Computed values

Formula, Space group, System, Method, Remark, Result
Fe5SiB2(001) surface, "I4/mcm, no. 140", "outermost layer Si, subsurface 2 Fe and, on the other side, outermost layer 2 Fe, subsurface FeB2", DFT (r2SCAN), -, average surface energy of the two slab faces 2.40 J/m²; average tensile surface stress (τ_11 + τ_22)/2 2.2 N/m
sarabauite CaSb10O10S6, -, Eu substitutional on Ca, r2SCAN with HSE06 band edges, "The perfect crystal gains by a distortion that a defect or a carrier set off in another calculation, so it is probably unstable at 0 K, and these numbers are for the undistorted form", (+/0) charge transition level above the VBM 1.27 eV; (+/0) charge transition level below the CBM 1.24 eV; (0/-) charge transition level above the VBM 2.13 eV; (0/-) charge transition level below the CBM 0.37 eV